{"formula": "La₇In₃N₂", "sg": "No. 65", "xc": "DFT-r2SCAN", "ΔHf [eV/atom]": -0.94}